DFT results

With r²SCAN, we obtain for Mg substituting for Si paired with a C-on-Si antisite in 4H-silicon carbide (4H polytype, charge -2, C1 symmetry, local vibrational mode: the 4th highest of 4, mostly of atoms other than the defect's C, in a phonon gap) (remark: its lab check passed, but had no case like this) a harmonic vibrational frequency shift on substituting ¹³C for the defect's ¹²C of -1.1 cm^-1.
With r²SCAN, we obtain for B on Al's site next to Mg on Al's site in wurtzite AlN (P63mc) (charge 0, Cs symmetry, local vibrational mode: the 2nd highest of 3) (remark: may lie within the host's longitudinal optical band) a Δω_harm (¹¹B→¹⁰B at defect B) of 24.3 cm^-1.